{"compound": "trigonal Cs3LaBi2O6", "space_group": "P-3m1, #164", "method": "r²SCAN+rVV10", "hole effective mass mh* in the (001) plane [m0]": 2.5, "hole effective mass along the c axis [m0]": 1.7}
{"compound": "Na3AlBr6", "space_group": "Cmc21", "method": "r²SCAN+rVV10", "hole effective mass along the c axis [m0]": 2.4, "b-axis hole mass mh,b [m0]": 43}
{"compound": "rhombohedral FrAmCl6", "space_group": "R-3m, #166", "method": "r²SCAN+rVV10", "hole effective mass mh* in the (001) plane [m0]": 3.2, "hole effective mass along the c axis [m0]": 49}
{"compound": "orthorhombic PbCuScS3", "space_group": "Cmcm, #63", "method": "r2SCAN meta-GGA", "hole effective mass along [100] [m0]": 0.57, "hole effective mass along the c axis [m0]": 1.7, "b-axis hole mass mh,b [m0]": 3.6}